Computed values

CsVI6 (space group C2/m) was studied in PBEsol, where its mean distance from the I site to its first shell of neighbours equals 2.675 Å.
Within r²SCAN, Mg3PI3 (space group Pm) is found to have a mean distance from the I site to its first shell of neighbours of 2.861 Å.
RbPI6 (space group C2/m) was studied in PBEsol, where its mean distance from the I site to its first shell of neighbours equals 2.687 Å.
Within HSE06+D3, TeI3 (space group Cm) is found to have a mean distance from the I site to its first shell of neighbours of 2.923 Å.
RbTaSI4 (space group C2) was studied in r²SCAN+D3(BJ), where its mean distance from the I site to its first shell of neighbours equals 2.780 Å.
ordered Cs0.25Rb0.75I2 (space group Cm) was studied in PBEsol, where its mean distance from the I site to its first shell of neighbours equals 3.083 Å.